Computed values

Ba3Ni3Ga8 (Immm) was studied in r²SCAN, where its Re εr at 633 nm wavelength equals -2.0 and its imaginary part of the dielectric function at 633 nm equals 20.
Within r²SCAN+U, KNa2BaFeTi3Si4O18 (P1) is found to have an average Bader charge of K of 0.87 e, an average Bader charge of Na of 0.89 e, an average Bader charge of Ba of 1.66 e, an average Bader charge of Fe of 1.94 e, an average Bader charge of Ti of 2.38 e and an average Bader charge of Si of 3.32 e.